We ran AM05 on a neutral vacant O site (next to 2 Zr) in HfZrO4 (space group P-4m2) (24-atom supercell, referenced to the pure elements) (remark: doubtful: it includes the strain energy of another functional's geometry) and found that its formation energy is 6.1 eV.
We ran LDA on a neutral H interstitial defect in Y5Pb3 (space group P63/mcm) (32-atom cell, Pb-rich growth conditions) (remark: doubtful: it includes the strain energy of another functional's geometry) and found that its formation energy is -0.9 eV.
We ran WC on a neutral H interstitial defect in HfSiC2 (space group R3m) (28-atom supercell, referenced to the pure elements) (remark: doubtful: it includes the strain energy of another functional's geometry) and found that its formation energy is 0.6 eV.
We ran PBEsol on a neutral H vacancy in Th2AlH4 (space group I4/mcm) (42-atom cell, from the pure elements) and found that its formation energy is 0.8 eV.
We ran LDA on a neutral vacant K site (11-fold site) in K3P (space group P63/mmc) (24-atom cell, K-rich growth conditions) and found that its formation energy is 1.0 eV.
When a neutral vacant Li site in LiCuIn2Te4 (space group I-4) (32-atom supercell at +2% equibiaxial strain parallel to (001), pure elements as reservoirs) is calculated with PET-MAD-S 1.6 (machine-learned potential), the formation energy is 2.1 eV.
We ran PBEsol on a neutral vacant Au site in AuAg3 (space group P-6m2) (36-atom cell, Ag-rich growth conditions) and found that its formation energy is 0.9 eV.
When a neutral O self-interstitial in SrPbGe2O6 (space group P4/mmm) (30-atom supercell, referenced to the pure elements) is calculated with vdW-DF-cx (remark: doubtful: it includes the strain energy of another functional's geometry), the formation energy is 2.2 eV.
When a neutral vacant Zn site (site 6 of 6) in Zn6S5Se (space group P3m1) (36-atom supercell, referenced to the pure elements) is calculated with PBEsol, the formation energy is 4.0 eV.
We ran PBE on a neutral O interstitial in TiWN (space group P3m1) (27-atom cell, from the pure elements) and found that its formation energy is -1.6 eV.
We ran r2SCAN on a neutral Cu vacancy in NiAs-type SnCu (space group P63/mmc) (32-atom cell, Cu-rich) and found that its formation energy is 0.5 eV.
When a neutral vacant C site (site 2 of 2) in Hf5C3N2 (space group R-3m) (30-atom supercell, referenced to the pure elements) is calculated with PBE (remark: doubtful: it relaxed to a cell whose proportions differ from the given one's by over 8%), the formation energy is 1.3 eV.